Simulation summary

## BaSrHf2O6 in No. 123, on the lattice of BaSrTi2O6
GGA-PBEsol results
mean distance to the nearest neighbour: 2.122 Å
mean distance from the Hf site to its 6 nearest neighbours: 1.967 Å

## PtSn4-type IrSn4, +1.5% biaxial strain in the (001) plane, other dimensions held
r²SCAN results
mean distance to the nearest neighbour: 2.779 Å
shortest distance from Ir to its first shell of neighbours: 2.779 Å
longest distance from Ir to its first shell of neighbours: 2.784 Å

## LaBiAl2O6 in P4/mmm, on the lattice of LaYAl2O6
GGA-PBE results
mean distance to the nearest neighbour: 2.037 Å
mean distance from the Bi site to its 12 nearest neighbours: 2.665 Å

## WMo2Al in No. 40, +2.4% uniaxial strain along [001], other dimensions held
r²SCAN results
mean distance to the nearest neighbour: 2.563 Å
shortest distance from Al to its first shell of neighbours: 2.766 Å
longest distance from Al to its first shell of neighbours: 2.838 Å

## InF3 in No. 221, -3% biaxial strain in the (110) plane, other dimensions held
GGA-PBE results
mean distance to the nearest neighbour: 2.049 Å
shortest distance from In to its first shell of neighbours: 2.034 Å
longest distance from In to its first shell of neighbours: 2.065 Å

## LuGa2AlO6 in No. 146, on the lattice of ScGa2AlO6
GGA-PBEsol results
mean distance to the nearest neighbour: 1.919 Å
mean distance from the Lu site to its 6 nearest neighbours: 2.172 Å

## RhPt in No. 166, on the lattice of CoPt
GGA-PBEsol results
mean distance to the nearest neighbour: 2.619 Å
mean distance from the Rh site to its 12 nearest neighbours: 2.644 Å

## GeWTe3, ultrathin sheet, on the lattice of GeCrTe3
GGA-PBEsol results
mean distance to the nearest neighbour: 2.567 Å
height between the outermost atoms: 3.519 Å
mean distance from the W site to its 6 nearest neighbours: 2.784 Å

## SnSi4C5 in No. 156, +2.25% shear strain between [1-100] and [11-20]
GGA-PBE results
mean distance to the nearest neighbour: 1.909 Å
shortest distance from C to its first shell of neighbours: 1.850 Å
longest distance from C to its first shell of neighbours: 2.067 Å

## NaLiCrO4 in Cmcm, +2.25% shear strain between [001] and [100]
GGA-PBEsol results
mean distance to the nearest neighbour: 1.791 Å
shortest distance from Li to its first shell of neighbours: 1.973 Å
longest distance from Li to its first shell of neighbours: 2.057 Å

## AgInAu2Sn in No. 156, +2.4% biaxial strain in the (10-10) plane, other dimensions held
GGA-PBE results
mean distance to the nearest neighbour: 2.855 Å
shortest distance from Sn to its first shell of neighbours: 2.874 Å
longest distance from Sn to its first shell of neighbours: 3.651 Å

## GeSb2S2Te2 in No. 160, on the lattice of SnSb2S2Te2
rev-vdW-DF2 results
mean distance to the nearest neighbour: 2.840 Å
mean distance from the Ge site to its 6 nearest neighbours: 2.920 Å

## TaWMo2Se8 in No. 8, +2.25% uniaxial strain along [010], other dimensions held
PBE+D3(BJ) results
mean distance to the nearest neighbour: 2.544 Å
shortest distance from Ta to its first shell of neighbours: 2.569 Å
longest distance from Ta to its first shell of neighbours: 2.576 Å

## HfSi4C5 in No. 156, on the lattice of TiSi4C5
GGA-PBEsol results
mean distance to the nearest neighbour: 1.884 Å
mean distance from the Hf site to its 4 nearest neighbours: 2.072 Å

## SnSiC2 in No. 115, on the lattice of GeSiC2
GGA-PBEsol results
mean distance to the nearest neighbour: 1.884 Å
mean distance from the Sn site to its 4 nearest neighbours: 2.044 Å

## Pb3Zr2SnO9 in P4mm
GGA-PBEsol results
mean distance to the nearest neighbour: 2.138 Å
lattice constant a: 4.119 Å
mean distance from the Zr site to its 6 nearest neighbours: 2.088 Å

## ZrNb2 in No. 227, on the lattice of ZrV2
r²SCAN results
mean distance to the nearest neighbour: 2.743 Å
mean distance from the Nb site to its 6 nearest neighbours: 2.594 Å

## α-LiFePO4, +1.6% biaxial strain in the (100) plane, other dimensions held
GGA-PBE results
remark: not the ground state
mean distance to the nearest neighbour: 1.717 Å
shortest distance from Fe to its first shell of neighbours: 2.086 Å
longest distance from Fe to its first shell of neighbours: 2.302 Å

## zinc-blende GaAs in F-43m, on the lattice of AlAs
GGA-PBE results
mean distance to the nearest neighbour: 2.482 Å
mean distance from the Ga site to its 4 nearest neighbours: 2.482 Å

## Hf2GeTiO8 in No. 21, on the lattice of Hf2ZrTiO8
GGA-PBEsol results
mean distance to the nearest neighbour: 1.989 Å
mean distance from the Ge site to its 6 nearest neighbours: 1.977 Å

## ZrMoCS in No. 187, on the lattice of TiMoCS
GGA-PBE results
mean distance to the nearest neighbour: 2.244 Å
mean distance from the Zr site to its 3 nearest neighbours: 2.227 Å

## SnGeS4, ultrathin sheet, on the lattice of SnGeSe4
GGA-PBE results
mean distance to the nearest neighbour: 2.524 Å
height between the outermost atoms: 2.782 Å
mean distance from the S site to its 3 nearest neighbours: 2.571 Å

## NiFe in No. 99, -1.5% biaxial strain in the (001) plane, other dimensions held
GGA-PBE results
mean distance to the nearest neighbour: 2.467 Å
shortest distance from Fe to its first shell of neighbours: 2.467 Å
longest distance from Fe to its first shell of neighbours: 2.586 Å

## ScGaO3 in No. 161, on the lattice of ScAlO3
GGA-PBEsol results
mean distance to the nearest neighbour: 1.913 Å
mean distance from the Ga site to its 6 nearest neighbours: 1.954 Å

## PbSi4CGe4 in No. 44, +3% biaxial strain in the (001) plane, other dimensions held
r²SCAN results
mean distance to the nearest neighbour: 2.361 Å
shortest distance from C to its first shell of neighbours: 2.131 Å
longest distance from C to its first shell of neighbours: 2.131 Å

## MnFe4Co3 in No. 6, -1.5% uniaxial strain along [001], other dimensions held
GGA-PBEsol results
mean distance to the nearest neighbour: 2.396 Å
shortest distance from Mn to its first shell of neighbours: 2.394 Å
longest distance from Mn to its first shell of neighbours: 2.441 Å

## CdI2-type MgI2 in P-3m1, +3.38% shear strain between [1-100] and [11-20]
PBE+D3(BJ) results
mean distance to the nearest neighbour: 2.887 Å
shortest distance from I to its first shell of neighbours: 2.887 Å
longest distance from I to its first shell of neighbours: 2.936 Å

## MgZn2O3 in No. 156, -4.5% biaxial strain in the (10-10) plane, other dimensions held
GGA-PBE results
mean distance to the nearest neighbour: 1.936 Å
shortest distance from Zn to its first shell of neighbours: 1.939 Å
longest distance from Zn to its first shell of neighbours: 1.971 Å

## Li3P in No. 225
GGA-PBEsol results
remark: doubtful
mean distance to the nearest neighbour: 2.570 Å
mean distance from the P site to its 8 nearest neighbours: 2.570 Å

## CaCl2 in No. 166, on the lattice of CdCl2
PBE+D3(BJ) results
mean distance to the nearest neighbour: 2.686 Å
mean distance from the Ca site to its 6 nearest neighbours: 2.686 Å

## CeRu2Si2 in No. 139, -3% biaxial strain in the (100) plane, other dimensions held
GGA-PBEsol results
mean distance to the nearest neighbour: 2.473 Å
shortest distance from Ru to its first shell of neighbours: 2.329 Å
longest distance from Ru to its first shell of neighbours: 2.348 Å

## In5PAs2Sb2 in Cm, -3.6% biaxial strain in the (010) plane, other dimensions held
GGA-PBEsol results
mean distance to the nearest neighbour: 2.577 Å
shortest distance from As to its first shell of neighbours: 2.567 Å
longest distance from As to its first shell of neighbours: 2.604 Å